DFT results

[DFT-LDA] TiSiC2 [P3m1], As substituting for C (next to 1 Si and 3 Ti), under -1.5% of biaxial strain in the (0001) plane (on the ordered crystal's own axes), 1 in 16: theoretical largest gap near E_F = 0.591 eV, theoretical energy gap between occupied and unoccupied states = 0.000 eV